When the gas-phase WH3Cl3···AlH3 adduct formed prior to ligand exchange to WH4Cl2 and AlH2Cl (spin multiplicity 1) is calculated with ωB97X-D3(BJ), the Al–Cl distance (bond formed in the reaction) is 3.37 angstrom and the Mayer bond order of the Al–Cl bond formed in the reaction is 0.03. We ran LC-ωPBE-D3(BJ)/SMD//B3LYP-D4 on Si–Ge bond cleavage in Si(OH)3-Ge(GeH3)3 (a cluster model of SiGe) by F⁻ in aqueous solution (3 extra explicit H2O, [etchant] = 1 M, associative pathway) (remark: this method missed its lab check; ωB97M-V's barriers for Ge and SiGe are far above those from measured etch rates) and found that its Gibbs energy of activation at 25 °C taken as the largest increase from the reactants or any preceding minimum is 47.2 kJ mol⁻¹ and its lg(k/s⁻¹) per bond from Eyring theory at 25 °C and c(etchant) = 1 mol/L is 4.5. When the aqueous cleavage of the Ge-O bond of Ge(GeH3)3-OH (a cluster model of germanium) by F⁻ (3 further explicit waters, etchant at 1 mol/L, associative path) is calculated with PBE0-D3(BJ)/SMD//B3LYP-D4 (remark: this method missed its lab check), the ΔG of the product complex vs. separated reactants (25 °C) is 80.2 kJ mol⁻¹. We ran r2SCAN on an unsupported (111) film with a thickness of 0.71 nm, made of gold [Fm-3m, No. 225] (3 layers of atoms, upper face decorated with ordered fluorine adatoms (6.8 nm⁻²), J ∥ [1-21], T = 300 K) (remark: not checked against measurements) and found that its Sharvin conductance per width GSh/W at a Fermi-level offset of -0.2 eV is 6.53 G₀/nm, its Sharvin conductance per width GSh/W at a Fermi-level offset of -0.1 eV is 6.63 G₀/nm, its Sharvin conductance per width GSh/W at a Fermi-level offset of +0.1 eV is 6.72 G₀/nm and its Sharvin conductance per width GSh/W at a Fermi-level offset of +0.2 eV is 6.75 G₀/nm. When hydrogen interstitial defect in amorphous In-Ga-Zn oxide of metal composition In:Ga:Zn = 1:1:4 (156-atom cell, configuration 2, Fermi energy at the conduction band edge, ½H2 reference) is calculated with HISS (remark: a learned potential made the glass; not checked against measurements), the formation energy at the most stable site in charge state -1 (hydride only at charge -1) is 0.25 eV. We ran harmonic transition-state theory on RPBE//rev-vdW-DF2 on the reaction SiN(C(CH3)(NCH3))(CH3)* → Me-amd* + Si* on Ni/Si-terminated NiSi(010) (axes b < a < c) (Me-amd: N,N'-dimethylacetamidinate) and found that its log10(kf/s⁻¹) at 200 °C is 6.7, its log10(kf/s⁻¹) at 300 °C is 7.7, its log10(kf/s⁻¹) at 400 °C is 8.4 and its log10 of the site-normalized backward rate constant in s⁻¹ at unit coverages, 300 °C is 5.4. We ran r2SCAN+rVV10//rev-vdW-DF2 on the reaction Ir(hfac)(CO)2* → Ir(CO)2* + hfac* on Ir(111) precovered with 5.0 O per nm² (1.61 nm² cell, hfac: hexafluoroacetylacetonate) (remark: the same calculation in rev-vdW-DF2 missed its lab check on clean surfaces' barriers; the barrier may be far too high, as the path may not begin at the reactant's lowest pose; DFT didn't follow the whole path; the clean surface's value is doubtful) and found that its transition-state destabilisation relative to the clean surface, both energies referenced to the gas (positive = less stable) is 0.92 eV. When an O atom (bonded to 3 Hf at 2.01 to 2.28 Å; 2.4 Å from the defect's centre; 3.7 Å into the amorphous HfO2 from the interface) at an O vacancy (charge +2; 2.1 Å into the amorphous HfO2 from the interface) in a stack of amorphous HfO2 film on a monolayer of WS2 is calculated with r2SCAN ΔSCF on HSE06+D3(BJ) geometries (remark: atoms' shifts narrowly missed their lab check; one small model of the interface; includes a wider rearrangement of the stack), the O 1s binding energy shift relative to the average inside the defect-free amorphous HfO2 is 0.70 eV. When manganese incorporated on the aluminum sublattice (MnAl) in zinc-blende aluminum monophosphide (under the most favourable growth conditions for the dopant, Δμ_Mn = -0.71 eV and Δμ_Al = -0.98 eV relative to the elemental phases) is calculated with r2SCAN with HSE06 band edges (remark: not checked against measurements), the formation energy at the VBM for charge state +1 is 0.79 eV, the formation energy at the VBM for charge state 0 is 1.23 eV, the formation energy at the VBM for charge state -1 is 2.19 eV and the formation energy for EF in the middle of the band gap is 1.05 eV. We ran rev-vdW-DF2 on the reaction Al(CH3)(Cp)* → Al(Cp)* + CH3* on Al-terminated Ni2Al3(10-11) (remark: the barrier may be too low, as DFT didn't follow the whole path) and found that its breaking Al-C bond distance at the TS is 2.59 angstrom, its magnitude of the imaginary vibrational wavenumber at the saddle point, slab kept rigid is 58 cm-1, its Bader charge on the adsorbate in the transition state (net) is -0.78 e and its ZPE correction to the forward barrier is 0.04 eV. When antisite gallium on the arsenic sublattice paired with antisite arsenic on the gallium sublattice (GaAs–AsGa) in gallium monoarsenide (charge state -1, total spin 1/2, approximate point group C3v) is calculated with HSE06 (remark: this charge is never the stable one), the net spin magnetization summed over all As sites is 0.75 electrons and the net spin magnetization summed over all Ga sites is 0.25 electrons. We ran LAK on r2SCAN geometries on an O atom (bonded to 3 In at 2.05 to 2.21 Å) in amorphous In-Ga-Zn oxide (In:Ga:Zn = 5:1:3) (defect-free, quenched sample 6) (remark: such values missed their lab check; a learned potential made the glass) and found that its oxygen-17 quadrupolar coupling C_Q is 5.42 MHz. When an O atom (bonded to 1 In and 3 Zn; 3.56 Å from the defect) at an O vacancy (charge +2; the missing O was bonded to 3 In and 1 Zn; nearest metals In at 2.3 Å, In at 2.4 Å, In at 2.7 Å, Zn at 2.8 Å and Zn at 3.2 Å) in amorphous In-Zn oxide (In:Zn = 1:5) is calculated with r2SCAN (remark: such values missed their lab check; a learned potential made the glass; the sign means little, as η is near 1), the oxygen-17 quadrupolar coupling C_Q is -2.45 MHz and the quadrupolar asymmetry is 0.98. We ran HSE06 on Pt on Si's site next to interstitial Na in diamond cubic Si [Fd-3m] (charge 0, spin 1/2, about C1 symmetry, nucleus: Si with 4 Si at 2.33 to 2.36 Å, 3.96 Å from the atom with the most spin) (remark: the ground state is unsure; the isotropic part lacks core polarization) and found that its A_iso(²⁹Si) is -20.4 MHz and its axial spin-dipolar term b of the ²⁹Si A-tensor (A∥ = a_iso + 2b) is -3.74 MHz. We ran LC-ωPBE-D3(BJ)/SMD//B3LYP-D4 on aqueous-phase Si–Ge bond scission in the SiGe cluster model SiH2(GeH3)-GeH3 by HF in the presence of acetic acid (associative reaction path, 1 M etchant as a preformed complex, 3 added explicit waters) (remark: this method missed its lab check) and found that its relative Gibbs energy of the pre-reactive complex (25 °C, separated reactants as zero) is 27.1 kJ mol⁻¹. When the gas-phase protolysis MoH2(EtCp)2 + N2H4 → MoH(NH2NH)(EtCp)2 + H2 is calculated with ωB97X-D3(BJ), the ΔSr(T = 298 K, P = 1 bar) is -56.7 J/(mol K) and the change in zero-point energy on reaction is -19.5 kJ mol⁻¹. When W on Si's site in Si2CN4 [Aea2] is calculated with r2SCAN (remark: the spin is unsure), the W local moment for q = +1 (PAW sphere) is 0.80 μ_B, the W local moment for q = 0 (PAW sphere) is 1.57 μ_B and the W local moment for q = -3 (PAW sphere) is 0.75 μ_B. When a Cl atom (bonded to Cl) of intact adsorbed Cl2 on bare monoclinic HfO2(-111) (coverage 0.76 per nm²) is calculated with HSE06 ΔSCF on r2SCAN+rVV10 geometries (remark: its lab check passed, but had no case like this; at best metastable, as a reacted form is lower; less sure, as electrons probably drifted into a level that the hole pulls down), the binding energy Eb of the chlorine 2p3/2 level with respect to the vacuum level of the surface without adsorbates (calibrated to one measured line) is 205.52 eV. We ran harmonic transition-state theory on rev-vdW-DF2 on MoO2Br2* + H* ⟶ MoO2Br* + HBr* over the Si-terminated tetragonal-phase MoSi2(112) slab precovered with 7.3 H atoms per nm² (1.24 nm² of surface per periodic cell) (remark: this method missed its lab check on clean surfaces' barriers; the surface itself rearranges; the layer rearranges into a higher form than its reference, and a lower one may exist; may be too fast, as any rise to the separated fragments isn't counted) and found that its base-10 logarithm of the per-site forward rate constant in s⁻¹ at 200 °C and unit coverages is -0.4, its base-10 logarithm of the per-site forward rate constant in s⁻¹ at 300 °C and unit coverages is 2.2 and its base-10 logarithm of the per-site forward rate constant in s⁻¹ at 400 °C and unit coverages is 4.0. We ran HSE06 on r2SCAN geometries on a Ga atom (bonded to 4 O; 3.83 Å from the defect) at an O vacancy holding two H (charge 0; as two H on metals; the missing O was bonded to 3 Ga and 1 Zn; nearest metals Ga at 1.7 Å, Ga at 2.0 Å, Ga at 2.4 Å, Zn at 2.7 Å and Ga at 3.5 Å) in amorphous In-Ga-Zn-O (In:Ga:Zn = 1:4:1) (remark: such values missed their lab check; a learned potential made the glass) and found that its C_Q (e²qQ/h) of ⁷¹Ga is 14.6 MHz. We ran RPBE//rev-vdW-DF2 on the reaction RhF6* + H* → RhF5* + HF* on Rh(111) precovered with 9.9 H per nm² (1.01 nm² of surface per periodic cell) (remark: the barrier may be too low, as DFT didn't follow the whole path; DFT didn't follow the whole path) and found that its Ea relative to separately adsorbed reactants is 0.78 eV. We ran HSE06 on antimony in place of silicon close to where SiO2 meets the polar surfaces of the 4H polytype of SiC (C-coordinated site (CN = 4) in 4H-SiC, d = 1.3 Å from interface 2, (000-1) C face in contact with SiO2) (remark: one site in one model; this method missed its lab check) and found that its C-13 A_iso for the atom with the most unpaired spin in the 0 charge state is 233.0 MHz. We ran transition-state theory with Eckart tunneling on PW6B95-D3(BJ)//ωB97X-D3(BJ) on the gas-phase abstraction Rh(EtCp)(cod) + OH → Rh(cyclo[CH2CH2CHCHCH2CHCHCH])(EtCp) + H2O (cod: 1,5-cyclooctadiene) (remark: not checked against measurements) and found that its log₁₀[k∞(100 °C)/(cm³ molec⁻¹ s⁻¹)] is -12.6, its log₁₀[k∞(200 °C)/(cm³ molec⁻¹ s⁻¹)] is -12.6, its log₁₀[k∞(300 °C)/(cm³ molec⁻¹ s⁻¹)] is -12.7 and its log₁₀[k∞(400 °C)/(cm³ molec⁻¹ s⁻¹)] is -12.6. When the O atom (of those within 4 Å) whose 1s level changes most at an O vacancy holding two H (charge 0) in amorphous Ga-Zn oxide (Ga:Zn = 1:1) is calculated with LAK on r2SCAN geometries (remark: such values missed their lab check; a learned potential made the glass; some sites include a lasting rearrangement of the glass), the average magnitude of C_Q = e²qQ/h for ¹⁷O across 8 sites is 4.48 MHz, the smallest absolute ¹⁷O NQCC (C_Q) of 8 oxygen sites is 2.40 MHz, the greatest magnitude of C_Q = e²qQ/h for ¹⁷O among 8 sites is 5.21 MHz and the standard deviation (1σ) of the magnitude of the ¹⁷O quadrupolar coupling constant C_Q over 8 sites is 0.99 MHz. We ran HSE06 on interstitial O near the a-Al2O3/a-InGa3Zn2O8 interface (2.9 Å deep in the amorphous Al2O3 measured from interface #2, number of Al bonds 4 for charge +2 e and 3 for charge -2 e) (remark: one site in one model; a metastable level; the defect moves or rebonds away from this site; its depth differs with its charge; this method missed its lab check) and found that its Fermi level above the amorphous InGa3Zn2O8 VBM at which charge states 0 and -1 have equal formation energy is 2.09 eV and its (0/-1) charge transition level below the CBM of amorphous InGa3Zn2O8 is 0.77 eV. We ran HSE06 on scandium incorporated on the magnesium sublattice paired with boron incorporated on the magnesium sublattice (ScMg–BMg) in magnesium monoxide (charge -1, spin 1/2, about Cs symmetry, nucleus: O with 5 Mg at 1.98 to 2.06 Å, 3.23 Å from the atom with the most spin) and found that its oxygen-17 hyperfine interaction tensor eigenvalue closest to zero is -11.0 MHz, its ¹⁷O A-tensor eigenvalue of intermediate magnitude is -11.0 MHz, its largest-magnitude principal value of the ¹⁷O hyperfine tensor is -17.2 MHz and its core contribution to the ¹⁷O Fermi contact term is 1.33 MHz. When antipolar orthorhombic Pbca Hf0.5Zr0.5O2 with a lanthanum cation fraction of 12.5% and a compensating oxygen-vacancy concentration of 3.12% of O sites (epitaxially strained to the (001) plane of the polar phase at +2% biaxial strain, in its own lowest-energy orientation, single Hf14Zr14La4O62 SQS) is calculated with LDA (remark: not checked against measurements; the polar phase is strongly distorted), the energy difference from the polar Pca2_1 film, E − E_film(Pca2_1) is -12.5 meV per formula unit. When the intermediate in the aqueous oxidation of the Si-Si bond of Si(SiH3)(OH)2-SiH3 (a cluster model of silicon) by H2O2 (6 further explicit waters, etchant at 1 mol/L, multistep oxidation; at this point: adduct) is calculated with B3LYP-D4/C-PCM, the r(Si–Si_leaving) is 2.361 angstrom. When the reaction CH3* → CH2* + H* on Co/Si-terminated CoSi(100) precovered with 6.8 CH3 per nm² (1.17 nm² cell) is calculated with rev-vdW-DF2 (remark: this method missed its lab check on clean surfaces' barriers), the transition-state destabilisation relative to the clean surface, both energies referenced to the gas (positive = less stable) is 0.70 eV. When an added In atom (bonded to 5 O at 2.02 to 2.32 Å; 2.1 Å into the amorphous Al2O3 from the interface) at In on Al's site (charge 0; 2.1 Å into the amorphous Al2O3 from the interface) in a stack of a-Al2O3 on a-InGaZn4O7 is calculated with HSE06 ΔSCF (remark: atoms' shifts narrowly missed their lab check; one small model of the interface; includes this model's interface dipole), the In 3d binding energy shift relative to the average inside the defect-free amorphous InGaZn4O7 is 0.28 eV. When an excess boron atom in a-Ru50Ta50 (averaged over structural models, ZPE neglected) is calculated with PBEsol on rescaled r2SCAN geometries (remark: not checked against measurements; a learned potential made the glass), the dissolution energy at the most stable site, per atom, with α-rhombohedral B as reference is -1.36 eV. When Ga at the (11-21)[1-100] symmetric tilt grain boundary in hcp Ru (substituting on the most open Ru site, one solute atom per 0.84 nm²) is calculated with r2SCAN (remark: this method missed its lab check), the segregation energy from substitutional solution in bulk ruthenium (negative when the solute is bound) is -0.58 eV.